crystal, symmetry, functional, result
AlBeH5, No. 15, r2SCAN, me* at 9° from [10−1] 0.36 m_e; electron effective mass along b 0.42 m_e; me* at 7° from [101] 1.5 m_e
PaPS, I4/mmm, HSE06, calculated bandgap 0.0 eV
TiLu2O5, No. 63, r2SCAN, mass density 7.15 g cm⁻³
CrNaGeSe3, No. 11, r2SCAN+rVV10, magnetic polarization J 0.26 T